First-principles data

Calculations on the etch step (*Si)2(*SiH)GeH + HCl(g) → (*Si)(*SiH)GeHCl + *SiH (HCl breaking the Ge-Si back bond; Ge in place of the reacting Si atom) on Si(100)-(2×1), with one H on each dimer atom (1.18 nm² cell) with HSE06-D3(BJ)//r2SCAN+rVV10 (remark: not checked against measurements) yield a reaction energy relative to the separated reactants of 0.14 eV. With r2SCAN on r2SCAN+rVV10 geometries, we obtain for a surface Si atom (bonded to 4 O, and to O of the adsorbate; 1.0 Å below the adsorbate-free surface's top heavy atom; one of 2 alike) beside intact adsorbed Si(nPr)(OMe)3 on dehydrated a-SiO2 surface carrying free OH groups (1.4 per nm²) alongside strained, exposed Si atoms (adsorbed at a surface density of 0.69 × 10¹⁴ per cm²) (remark: one small patch, and a learned potential made the glass; the surface is metastable, as it has a lower form) a ground-state q_Bader(Si) of 3.23 e, a Bader charge on core-ionised Si, counting the hole's positive charge of 3.36 e and a max–min spread in initial-state Si 2p3/2 chemical shifts among like atoms of 0.13 eV. Calculations on the reaction O(surface) + F2(g) → 2 F(surface) + 1/2 O2(g) on initially bare monoclinic HfO2 (-111) surface after exchanging 6.9 O nm⁻² for 2 F apiece (surface unit cell of 1.31 nm²) with r2SCAN+rVV10 (remark: not checked against measurements) yield a coverage-averaged reaction energy, 0 → this coverage of -5.06 eV. With r2SCAN meta-GGA, we obtain for O on S's site next to Ta on Mo's site in 2H-MoS2 (space group P63/mmc) (2H polytype, at the measured lattice, charge -1, Cs symmetry, local vibrational mode: the 3rd highest of 3) (remark: may lie within the host's longitudinal optical band) a proportion of the vibrational mode's kinetic energy localised on the oxygen of the defect of 0.87, a fraction of the mode's kinetic energy on a Mo atom 2.08 Å from the defect's O atom (larger fraction of 2 such atoms) of 0.05, a lower of the kinetic energy distribution (KED) fractions for the 2 molybdenum atoms 2.08 Å from the defect's oxygen of 0.05 and an angle between the c axis and the displacement of the defect O atom of 90 °. With DFT-LDA, we obtain for antipolar orthorhombic (Pbca) ZrO2 with Al on 6.25% of the cation sites and compensating vacancies on 1.56% of the O sites (clamped to the polar phase's (001) plane at +3% biaxial strain, in its own lowest orientation, one quasi-random Zr30Al2O63 cell) (remark: not checked against measurements) a shortest cell edge in the pseudocubic setting of 4.845 Å, an intermediate axis length of the pseudocubic unit cell of 5.150 Å and a longest edge of the pseudocubic cell of 5.345 Å. With RPBE//r2SCAN+rVV10, we obtain for the reaction 1/2 Cl2(g) → Cl(surface) on initially bare Mo(100), after adsorbing 1.3 Cl per nm² (0.79 nm² cell) (remark: r2SCAN+rVV10 missed its lab check; a rebuilt layer, which a real surface needn't reach; r2SCAN+rVV10's magnetism here may be an artefact) a coverage-averaged reaction energy, 0 → this coverage of -2.85 eV. Calculations on interstitial Mg in alpha-Si3N4 (space group P31c) with G₀W₀@r2SCAN + r2SCAN relaxation energies (remark: a lower state may be missing; the host's gap may be too narrow; not converged with the cell's size; not checked against measurements) yield a transition level ε(0/2+) measured from the VBM of 4.73 eV. Calculations on the reaction TiF* + H* → Ti* + HF* on Si-terminated C54-TiSi2(111) with RPBE//rev-vdW-DF2 (remark: this method puts whole depositions too far uphill) yield an energy change of the surface reaction, each species adsorbed on its own of 2.07 eV. With rev-vdW-DF2, we obtain for the P_Nb defect 3.3 Å beneath the Si-terminated (10-12) surface of NbSi2 (phosphorus relaxes away from the ideal site) (remark: this method missed its lab check on pure metals; metastable, as a structure with a displaced host atom lies lower; reference state: metastable, as a structure with a displaced host atom lies lower) an energy of segregation from the corresponding site 4.1 Å deep to this site (negative if favorable) of -0.48 eV. Calculations on gaseous Ru(CO)5⁻ (doublet, anion of: pentacarbonylruthenium) with ωB97X-D3(BJ) yield a stockholder (Hirshfeld) charge on Ru of 0.13 e, a least positive Hirshfeld partial charge among the CO ligands of -0.33 e, a Hirshfeld charge of the most positive CO ligand of -0.18 e, a Hirshfeld spin population on the Ru atom of 0.24, a lowest CO ligand spin population (Hirshfeld) of 0.03 and a max Hirshfeld ρ_spin on one CO ligand of 0.60. With HSE06 on r2SCAN geometries, we obtain for an O atom (bonded to 1 In, 2 Ga and 1 Zn at 1.85 to 2.24 Å) (the lower in coupling of 2 such) in In-Ga-Zn oxide (amorphous, 1:2:1 metal atomic ratio) (defect-free, melt-quenched sample 1) (remark: such values missed their lab check; a learned potential made the glass) a ¹⁷O quadrupolar coupling constant C_Q of -2.33 MHz. With r2SCAN meta-GGA, we obtain for a Zn atom (bonded to 4 O; to 5 O without the defect; 2.64 Å from the defect) at an O vacancy (charge +2; the missing O was bonded to 1 In, 1 Ga and 2 Zn; nearest metals Ga at 2.0 Å, Zn at 2.1 Å, Zn at 2.6 Å, In at 2.7 Å and Zn at 3.2 Å) in amorphous In-Ga-Zn oxide (In:Ga:Zn = 1:1:4) (remark: not checked against measurements; a learned potential made the glass; includes a lasting rearrangement of the glass; without the cell's charged background, about 0.2 eV higher per unit of positive charge; with the core hole its sign may differ) an initial-state chemical shift of the Zn 1s binding energy from its mean in the defect-free film of 0.10 eV and a change in the atom's initial-state Zn 1s binding energy on introducing the defect of 0.28 eV. Calculations on a Ga atom (bonded to 4 O; 3.78 Å from the defect) at an O vacancy (charge 0; the missing O was bonded to 1 In, 1 Ga and 2 Zn; nearest metals Ga at 1.5 Å, In at 1.9 Å, Zn at 2.2 Å, Zn at 2.5 Å and In at 3.5 Å) in amorphous phase of InGaZnO4 (270 K/ps quench) with r2SCAN meta-GGA (remark: such values missed their lab check; a learned potential made the glass; the sign means little, as η is near 1) yield a nuclear quadrupole coupling constant C_Q of ⁷¹Ga of -15.4 MHz and a quadrupolar asymmetry of 0.90. Calculations on the reaction SiH4(g) → SiH3* + H* (dissociative adsorption; SiH3 goes to the Ge atom and H to the Si atom) at two bonded surface atoms (bare Si and bare Ge) on otherwise H-covered Si(110) (1.25 nm² cell) with transition-state theory on rev-vdW-DF2//r2SCAN+rVV10 (remark: r2SCAN+rVV10 missed its lab check on barriers) yield a base-10 logarithm of the per-site rate (s⁻¹, per free site) of barrier crossing from the gas at 1 Torr and 400 °C of 0.5, a base-10 logarithm of the per-site rate (s⁻¹, per free site) of barrier crossing from the gas at 1 Torr and 600 °C of 1.0, a base-10 logarithm of the per-site rate (s⁻¹, per free site) of barrier crossing from the gas at 1 Torr and 800 °C of 1.4, a base-10 logarithm of the per-site rate (s⁻¹, per free site) of barrier crossing from the gas at 1 Torr and 1000 °C of 1.7, a log10(k/s⁻¹) from the adsorbed state at 400 °C of 8.2 and a log10(k/s⁻¹) from the adsorbed state at 600 °C of 9.0. Calculations on the aqueous cleavage of the Si-O bond of Si((CH2)3NH2)(OH)2-OSiH3 (a cluster model of a low-k film or a silane's monolayer) by HF (3 additional explicit water molecules, 1 M etchant, associative mechanism) with LC-ωPBE-D3(BJ)/SMD//B3LYP-D4 (remark: this method missed its lab check) yield a Gibbs free energy of the reactant complex relative to the separated reactants at 25 °C of -25.7 kJ/mol, a ΔG of TS1 for Si-F bond formation at 25 °C with respect to the separate reactants of 19.2 kJ/mol, a relative Gibbs energy of the intermediate adduct (25 °C, separated reactants taken as zero) of 13.2 kJ/mol, a Gibbs free energy of TS2 (Si–O bond cleavage) relative to the separated reactants at 25 °C of 32.3 kJ/mol and a Gibbs free energy of the product complex relative to the separated reactants at 25 °C of 3.5 kJ/mol. With HSE06 ΔSCF, we obtain for an O atom (bonded to 2 Si at 1.61 to 1.63 Å with an angle of 140°; 1.9 Å from the defect's centre; 0.3 Å into the amorphous SiO2 from the interface) at an O vacancy with added H (charge +1; 1.3 Å into the Si from the interface) in a stack of SiO2/Si(001) (model 2) (remark: atoms' shifts narrowly missed their lab check; one small model of the interface) an O 1s binding energy shift relative to the average inside the defect-free amorphous SiO2 of -0.12 eV. With r2SCAN+rVV10, we obtain for vacancy-compensated Zn-doped Pca2₁ ZrO2, Zn on 3.12% of cation sites and vacancies on 1.56% of O sites ((001) thin film under 0% epitaxial strain, equal biaxial, one Zr31ZnO63 SQS supercell, single-domain, Cartesian 1 along the longest lattice vector of the polar cell, 3 along +P with fluorite as the zero of polarization) (remark: not checked against measurements) an elastic stiffness constant C44 of 80 GPa, an elastic stiffness constant C55 of 79 GPa and an elastic stiffness constant C66 of 114 GPa. With DD-PBE0, we obtain for an O vacancy in amorphous In-Zn oxide (In:Zn = 1:2) (156-atom sample no. 4) (remark: a learned potential made the glass; not checked against measurements) an effective long-range hopping barrier with the deepest site as energy zero, charge +2 of 1.10 eV. With r2SCAN meta-GGA, we obtain for an O atom (bonded to 4 In; 3.86 Å from the defect) at interstitial H (charge -1; as a hydroxyl; nearest metals In at 2.6 Å, In at 2.6 Å, In at 2.6 Å, In at 2.8 Å and In at 3.1 Å) in amorphous ternary oxide containing indium and gallium in a mole ratio of 3 to 1 (remark: such values missed their lab check; a learned potential made the glass; it may ionize in a larger cell; metals trap two of the electrons, and in HSE06 such forms are almost never as stable as charge +1; includes a lasting rearrangement of the glass) a ¹⁷O quadrupolar coupling constant C_Q of 1.63 MHz and a quadrupolar asymmetry of 0.34. With HSE06 on r2SCAN+rVV10 geometries, we obtain for substitutionally doped TiO2 (α-PbO2 prototype, 8 formula units) with Pb occupying 1 of the Ti sites and F occupying 2 of the O sites (most stable arrangement identified, P1 cell fully relaxed at 0 GPa) (remark: not checked against measurements; the α-PbO2-type cell is partly reconstructed; functionals give different forms of the α-PbO2-type cell; the α-PbO2-type cell's phonons weren't tested) a calculated E_gap of 3.01 eV. Calculations on a free-standing (10-11) film of 6 cation layers cut from hexagonal (P-3m1) La2O3 (3.9 x 3.9 x 6.1 Å reference cell for hkl, uncovered surfaces) with one-shot HSE06 on r2SCAN+rVV10 orbitals and geometries (remark: not checked against measurements; the k-mesh can miss a band edge) yield an IP (average of both sides) of 3.08 eV, a depth of the conduction band minimum below the vacuum level, averaged over both faces of 0.86 eV and a calculated E_gap (counting any surface states) of 2.21 eV. With HSE06 on r2SCAN geometries, we obtain for an O atom (neighbours Zn at 1.88 Å (which has 5 O), Ga at 1.89 Å (4 O), Zn at 1.92 Å (4 O); 2.42 Å from the defect) at interstitial H (charge -1; as H on metal; nearest metals Ga at 1.6 Å, Zn at 1.9 Å, Ga at 2.5 Å, Zn at 3.2 Å and Zn at 3.5 Å) in amorphous In-Ga-Zn oxide (In:Ga:Zn = 1:3:6) (remark: such values missed their lab check; a learned potential made the glass; usually not the lowest form at this charge) a ¹⁷O quadrupolar coupling constant C_Q of 3.84 MHz and a quadrupolar asymmetry of 0.09. Calculations on gaseous HfBr4 (name: hafnium tetrabromide) with r2SCAN-D4//ωB97X-D3(BJ) (remark: not checked against measurements) yield a vertical ionization potential of 10.14 eV, an adiabatic ionisation energy of 10.29 eV, an electron affinity (vertical) of 0.77 eV, an adiabatic electron affinity of 1.28 eV and a negative-ion vertical detachment energy of 2.18 eV. With r2SCAN+rVV10, we obtain for P42/nmc La:ZrO2 (6.25% La on the cation sublattice, 1.56% compensating V_O on the O sublattice, dopants filling adjacent (010) cation planes in sequence, indexed in the polar-phase cell) (fully relaxed Zr30La2O63 supercell) (remark: not checked against measurements; the tetragonal cell is distorted, and is tetragonal only on average) a one third of the trace of the optical dielectric tensor of 5.06. With scalar-relativistic r2SCAN, we obtain for a neutral Ni atom interacting with a neutral Ba atom in vacuum (Φ = V/VC, with VC the bare-nucleus Coulomb repulsion, lowest electronic state found) (remark: not checked against measurements) a ratio of the interatomic potential to the unscreened nuclear Coulomb repulsion at 1.3 Å of 0.00189, a ratio of the interatomic potential to the unscreened nuclear Coulomb repulsion at 1.4 Å of 0.00120, a ratio of the interatomic potential to the unscreened nuclear Coulomb repulsion at 1.5 Å of 0.000713, a ratio of the interatomic potential to the unscreened nuclear Coulomb repulsion at 1.6 Å of 0.000375, a ratio of the interatomic potential to the unscreened nuclear Coulomb repulsion at 1.8 Å of -1.23e-05 and a ratio of the interatomic potential to the unscreened nuclear Coulomb repulsion at 2 Å of -0.000181. With ωB97X-D3(BJ), we obtain for the gas-phase reaction TaCl5 + HI → TaCl4I + HCl a Ta-I distance (new bond, first product) of 2.61 Å, a MBO(Ta–I) for the new bond in the first product of 1.27, a Hirshfeld atomic charge of tantalum in product 1 of 0.54 e, a new H–Cl bond length in the second product of 1.28 Å and a H–Cl Mayer bond order in the second product (new bond) of 0.99. With DFT-LDA, we obtain for Hf0.5Zr0.5O2 in the polar orthorhombic Pca2_1 structure doped with Ge at 6.25% of cation sites and containing uncompensated O vacancies at 1.56% of O sites (zero stress, single Hf15Zr15Ge2O63 SQS, single domain, axis 1 ∥ long axis, axis 3 ∥ P (fluorite reference)) (remark: not checked against measurements) an elastic stiffness constant C11 of 372 GPa, an elastic stiffness constant C22 of 371 GPa, an elastic stiffness constant C33 of 365 GPa, an elastic stiffness constant C23 of 127 GPa, an elastic stiffness constant C13 of 118 GPa and an elastic stiffness constant C12 of 145 GPa. With r2SCAN+rVV10, we obtain for the reaction HfCl3* → HfCl2* + Cl* (further dissociation; following HfCl4 → HfCl3* + Cl*; the grafted Hf is bonded to one N of the surface) on bare TiN(100) surface (surface cell area 1.16 nm²) a d(Hf–Cl) at the TS (bond cleaved) of 3.53 Å and a lower bound on the TS imaginary frequency of 76 cm⁻¹. Calculations on the etch reaction MgCl2(s) + 2 CO(g) → MgCl2(CO)2(g) of bulk MgCl2 (space group R-3m) with rev-vdW-DF2//r2SCAN+rVV10 (remark: only r2SCAN+rVV10 has a lab check's verdict) yield a net reaction energy per atom removed of 1.60 eV. Calculations on initially bare AlN(10-10) after substitution of 2.2 N per nm², each by 3 Br (surface unit cell of 0.93 nm²) with r2SCAN+rVV10 yield a VBM of the upper half of the slab vs. vacuum of -6.70 eV and a lowest unoccupied state in the upper half of the slab, referenced to the vacuum level of -2.98 eV. With ωB97M-V/SMD//B3LYP-D4, we obtain for the first reaction intermediate formed when the HF2⁻ ion cleaves the Hf-O bond of Hf(OH)3-OHf(OH)3 (a model cluster for HfO2) in aqueous solution (no further explicit waters, etchant at 1 mol/L, a path on which the metal first binds the new group; at this point: with the bond whole and a new group other than water on the metal) a Hf–O(leaving group) Wiberg bond index of 0.85, a net atomic charge of the hafnium centre from intrinsic atomic orbitals of 1.82 e, an IAO partial charge of the leaving oxygen atom of -0.88 e and a bond order (Wiberg) of the new Hf–F linkage of 0.68. Calculations on an N atom (bonded to 2 C and Al, and to Ru of the surface; one of 3 alike) of intact adsorbed Al(NMe2)3 on bare Ru(0001) (coverage 0.99 per nm²) with r2SCAN ΔSCF on r2SCAN+rVV10 geometries (remark: not checked against measurements) yield a core-level N 1s binding-energy shift (relative to N bonded to 2 C and Al in gaseous Al(NMe2)3, after adding the adsorbate-free surface's work function) of 0.33 eV, an initial-state part of the N 1s shift (relative to N bonded to 2 C and Al in gaseous Al(NMe2)3, after adding the adsorbate-free surface's work function) of 2.92 eV and a final-state (screening) part of the N 1s shift (relative to N bonded to 2 C and Al in gaseous Al(NMe2)3, after adding the adsorbate-free surface's work function) of -2.59 eV.